the reaction SiCl3N(C(CH3)(NCH(CH3)2))(CH(CH3)2)* → SiCl2N(C(CH3)(NCH(CH3)2))(CH(CH3)2)* + Cl* on Ni/Si-terminated NiSi(010) (axes b < a < c)
functional: rev-vdW-DF2
remark: this method missed its lab check; a lower, chelated state may have been missed
activation energy (E_a) relative to the adsorbed reactant state: 0.56 eV

SnS-type Ge2SSe monolayer, GeS side up and GeSe side down, polar input structure, geometry optimized
functional: PBEsol
remark: not checked against measurements
calculated band gap E_g: 1.02 eV

Ti2N (space group P42/mnm), potassium diffusion by exchange with a vacancy, substitutional on the Ti site, paired with V_Ti
functional: RPBE on r2SCAN geometries
remark: not checked against measurements; activation energies built on it missed their lab check
E_m along [001]: 2.92 eV
upper-bound activation energy for migration in three dimensions: 3.43 eV
highest saddle-point energy for solute jumps, relative to the most stable solute–vacancy pair: 2.92 eV

gas-phase dissociative electron attachment e⁻ + BMe3(thf) → BMe2(thf)⁻ (as loosely held pieces) + CH3, thf: tetrahydrofuran
functional: ωB97M-V//ωB97X-D3(BJ)
remark: not checked against measurements
0 K thermochemical threshold energy: 4.40 eV

sphalerite-type Zn0.67Mg0.33O with In occupying 8.33% of the cation sublattice and compensating vacancies occupying 4.17% of it, no applied stress, one SQS realization with cell contents Zn26Mg16In4O48
functional: HSE06 on r2SCAN+rVV10 geometries
remark: not checked against measurements
ΔE_v relative to wurtzite (anion alignment): 0.19 eV
conduction band minimum relative to that of the wurtzite phase, anion-aligned: -0.20 eV

Sn(CH3)2(OH)-OSn(OH)2CH3 cluster (model of a Sn-oxo resist) undergoing Sn-O bond cleavage by OH⁻ in aqueous solution, 3 more waters included explicitly, 1 mol dm⁻³ etchant, proceeds by hydrolysis
functional: PBE0-D3(BJ)/SMD//B3LYP-D4
remark: this method missed its lab check; includes the metal's uptake of water; the metal may hold too few waters; forms with a further bridge, which can be much lower, were left out
Gibbs free energy of the reactant complex relative to the separated reactants at 25 °C: -17.5 kJ mol⁻¹
relative Gibbs energy of the post-reaction complex (25 °C, separated reactants as zero): -16.7 kJ mol⁻¹

amorphous In-Ga-O with In:Ga = 1:1, In atom (bonded to 6 O at 2.07 to 2.32 Å), quenched sample no. 5, free of defects
functional: r2SCAN with semicore states
remark: such values missed their lab check, which had only other elements; a learned potential made the glass
¹¹⁵In nuclear quadrupole coupling constant (C_Q): -298 MHz

Ge(111), with one H on each top Ge atom, etch step (*Ge)GeH2Cl → *GeCl + GeH2(g) (GeH2 leaving), 1.25 nm² cell
functional: r2SCAN+rVV10
Δμ per cell along the outward normal (final minus initial surface, any gaseous product removed): -0.04 e Å